Computed values

Q: What does Boltzmann equation in PET-MAD, on a structure that the potential relaxed and DFT didn't give for HgMg2Te3 (space group Cc) (temperature: 300)?
A: The relative weight of the four-phonon channel in the scattering of phonons that carry heat, from MLIP-based Boltzmann transport at room temperature is 20.0 %, the phonon mean free path at which the normalized cumulative κ_L reaches 0.5 (BTE with an MLFF, T = 300 K) is 97.8 nm, the a-axis lattice thermal conductivity at room temperature (BTE, machine-learned potential) is 1.62 W/(m K), the MLIP-based phonon thermal conductivity in the b direction at room temperature from Boltzmann transport theory is 1.04 W/(m K) and the κ_L along c at room temperature (MLIP-BTE) is 1.70 W/(m K).

Q: What does Boltzmann equation in PET-MAD, on a structure that the potential relaxed and DFT didn't give for PdSeO4 (space group C2/c) (temperature: 300)?
A: The relative weight of the four-phonon channel in the scattering of phonons that carry heat, from MLIP-based Boltzmann transport at room temperature is 26.0 %, the phonon mean free path at which the normalized cumulative κ_L reaches 0.5 (BTE with an MLFF, T = 300 K) is 26.0 nm, the a-axis lattice thermal conductivity at room temperature (BTE, machine-learned potential) is 7.11 W/(m K), the MLIP-based phonon thermal conductivity in the b direction at room temperature from Boltzmann transport theory is 3.05 W/(m K) and the κ_L along c at room temperature (MLIP-BTE) is 7.07 W/(m K).